Computed values

V_S + H near the interface of amorphous Al2O3 on single-layer MoS2, 1.5 Å into the monolayer MoS2 from interface 1 / r2SCAN+rVV10 (remark: one site in one model; the passivant doesn't stay bonded at the defect; its depth differs with its charge; not checked against measurements) / binding energy (positive if bound) relative to interstitial H 1.0 Å into the amorphous Al2O3 (Fermi level at the VBM of monolayer MoS2) -0.76 eV